Within r2SCAN, La2Pt3Al4Si [P-4m2] is found to have an E_f of -1.05 eV per atom.
Within r2SCAN, Hf2TiInC [P4/mmm] is found to have a Hf 5d PDOS at E_F (states/eV/Hf atom) of 0.70, a Ti 3d PDOS at E_F (states/eV/Ti atom) of 1.12, an In 5s PDOS at E_F (states/eV/In atom) of 0.008, an In 5p PDOS at E_F (states/eV/In atom) of 0.089 and a C 2p PDOS at E_F (states/eV/C atom) of 0.076.
Within r2SCAN+U, Ni6OF11 [P1] is found to have a shortest Ni–O distance of 1.92 Å and a shortest Ni–F distance of 1.98 Å.
BaPt2InSn [P21/m] was studied in r2SCAN, where its shortest Pt–Sn distance equals 2.70 Å, its shortest Pt–In distance equals 2.76 Å and its shortest Ba–Pt distance equals 3.19 Å.
Within r2SCAN, SrIr4In2Ge4 [I-42m] is found to have an E_above_hull of 0.0 meV/atom, a cohesion energy of 5.15 eV per atom, a calculated density of 10.81 g/cm³ and a DFT+SOC formation energy of -0.527 eV per atom.
Within r2SCAN+rVV10, Sr2NiGe [R3m] (remark: metallic, and in good metals electrons carry most of the heat) is found to have an electronic thermal conductivity at 300 K from the Wiedemann–Franz law (r2SCAN) of 13 W/(m·K), a bulk/shear modulus ratio of 2.56, a speed of longitudinal sound waves of 3.14 km/s, a transverse speed of sound of 1.59 km/s, an average sound velocity of 1.79 km/s, a Debye temperature θ_D of 169 K and a κ_min of 0.36 W/(m·K).
K3Fe2O4 [Fdd2] was studied in HSE06, where its magnitude of the largest Fe magnetic moment within atomic spheres equals 3.74 Bohr magnetons and its magnitude of the largest O magnetic moment within atomic spheres equals 0.14 Bohr magnetons.
Pd8Ge2Te [C2/m] was studied in r2SCAN, where its ρ × λ (worst axis) equals 21.1 ×10⁻¹⁶ Ω m².
Within r2SCAN, BaSm2ZnO5 [Pnma] is found to have an energy spacing of the two uppermost valence bands of 0.00 eV.
LiBrO4·H2O [C2/c] was studied in r2SCAN, where its mean Li Bader volume equals 3.2 Å^3, its mean H Bader volume equals 2.1 Å^3, its mean Br Bader volume equals 9.2 Å^3 and its mean O Bader volume equals 16.3 Å^3.
YAuAl4Si2 [R-3m] was studied in r2SCAN, where its Y 4d PDOS at E_F (states/eV/Y atom) equals 0.48, its Au 5d PDOS at E_F (states/eV/Au atom) equals 0.025, its Al 3p PDOS at E_F (states/eV/Al atom) equals 0.12 and its Si 3p PDOS at E_F (states/eV/Si atom) equals 0.13.
Within r2SCAN, Zr2TiZn2 [Cmmm] is found to have a plasma frequency ω_p of 2.60 eV, a root-mean-square Fermi velocity of 2.31 ×10⁵ m/s, a ρ·λ of 17.8 ×10⁻¹⁶ Ω m², a minimum plasma energy ħω_p of 2.38 eV, a plasma frequency along the direction where it is highest of 2.95 eV and a resistivity–mean free path product along the best axis of 14.3 ×10⁻¹⁶ Ω m².
Within r2SCAN, CaLaRu2Sn2 [P4mm] is found to have an average Bader charge of Ca of 1.37 e, an average Bader charge of La of 1.40 e, an average Bader charge of Ru of -0.88 e and an average Bader charge of Sn of -0.50 e.
NiZnSn [F-43m] was studied in r2SCAN, where its mean Ni Bader volume equals 14.9 Å^3, its mean Zn Bader volume equals 14.6 Å^3 and its mean Sn Bader volume equals 21.3 Å^3.
Within r2SCAN, La2ScZrAs4 [P2/m] is found to have a plasma frequency ω_p of 3.59 eV, a root-mean-square Fermi velocity of 6.94 ×10⁵ m/s, a ρ·λ of 26.6 ×10⁻¹⁶ Ω m², a minimum plasma energy ħω_p of 3.50 eV, a plasma frequency along the direction where it is highest of 3.68 eV and a resistivity–mean free path product along the best axis of 26.0 ×10⁻¹⁶ Ω m².
C5H11F4N2P [P-1] was studied in r2SCAN+rVV10, where its mean C Bader volume equals 8.1 Å^3, its mean H Bader volume equals 6.0 Å^3, its mean P Bader volume equals 3.0 Å^3, its mean N Bader volume equals 10.6 Å^3 and its mean F Bader volume equals 14.2 Å^3.